DFT results

4H-SiC [P63mc], (10-10) surface, 10.7 Å film, hydrogen-capped by r2SCAN => distance between the film's outermost nuclei other than H 9.739 Å, shortest distance between two atoms other than H 1.872 Å
Sb4S3Se3, sheet by HSE06 => electron affinity 4.2 eV
half-Heusler HfNiSi by PBEsol => elastic constant C44 93.66 GPa, Poisson's ratio (Hill average) 0.264, longitudinal speed of sound in a polycrystal 5.603 km/s, transverse speed of sound in a polycrystal 3.173 km/s, elastic Debye temperature 419.4 K
rhombohedral SnSb2Te4 [R-3m], nanosheet, 2-layer stack by rev-vdW-DF2 => electron affinity 4.5 eV
cubic Pd (palladium) [Fm-3m], (001) slab, 3.9 Å thick layer by BLYP (remark: doubtful: it includes the strain energy of another functional's geometry) => surface energy 1.0 J/m2; vs expt.: Pd (fcc, Fm-3m): mean surface energy 2.1 J/m²
cubic Mg3ZnTe4 [P-43m], Ag incorporated on the Mg sublattice, 1 out of 12 by RPBE (remark: doubtful) => net spin moment of the cell 0.000 μB, largest spin moment on one atom 0.000 μB
ZrSnS4 [P2/m], sheet, 2 layers by PET-OMat-S+D3(BJ) (machine-learned potential) => cleavage energy 0.4 J/m2
monoclinic CoPdGeSi [P2_1] by PBEsol => energy of formation -0.4 eV/atom
CeMg2Si2-type BaPd2As2 by r2SCAN => density of states within about 0.4 eV of the Fermi level 0.450 states/eV per atom
L11 PtCu [R-3m], (10-10) slab, 5.5 Å thick layer by EAM (force field) => surface energy 2.6 J/m2
Na3BN2 [P21/c], neutral Na vacancy (4-fold site), 24-atom cell, from the pure elements by MACE-MPA-0+D3(BJ) (machine-learned potential) => defect formation energy 1.3 eV
rhombohedral TiVC2 [R-3m], (11-20) slab, 4.5 Å thick layer by MACE-MPA-0 (machine-learned potential) => surface energy 3.1 J/m2
Cr3Si [Pm-3n], Nb substituting for Cr, 8.33% Nb by PBE => density of states within about 0.4 eV of the Fermi level 0.658 states/eV per atom
rhombohedral InAlO3 [R3m], (11-20) slab, 6.5 Å thick layer by MACE-MPA-0 (machine-learned potential) => surface energy 1.1 J/m2
TiCoNiAl [P4mm] by PBE => volume 13 Å³/atom
chalcopyrite copper indium selenide [I-42d], (110) slab, 8.2 Å thick layer by revPBE+D3 => electron affinity 4.2 eV; vs expt.: CuInSe2 (chalcopyrite, I-42d): electron affinity 4.6 eV (p-type)